optB88-vdW//rev-vdW-DF2 predicts that H2O on C2H5/Ru(10-15) at a precoverage of 5.9 C2H5/nm² (supercell area of 1.35 nm²) (remark: the same calculation in rev-vdW-DF2 missed its lab check on clean surfaces; the layer has a lower arrangement that the search missed; the search may have missed a lower arrangement of the layer; it binds differently on the clean surface) has a change in adsorption energy from the clean surface (positive if weaker) of 0.46 eV.
rev-vdW-DF2 predicts that COOH on C6H6/Mo(110) at a precoverage of 1.7 C6H6/nm² (supercell area of 1.75 nm²) (remark: this method missed its lab check on clean surfaces; the clean surface's cell may differ in width) has a change in adsorption energy from the clean surface (positive if weaker) of -0.05 eV.